DFT results

Pm-3m ErMg(100) on Pmn21 Cu2HgSiS4(010)
functional: r²SCAN+rVV10
remark: this method failed a lab check: work of separation
ideal work of separation (W_sep): 3.65 J/m2

tetragonal TaAs(101)/zinc-blende AlSb(110) junction
functional: r²SCAN+rVV10
remark: this method failed a lab check: work of separation
ideal work of separation (W_sep): 1.72 J/m2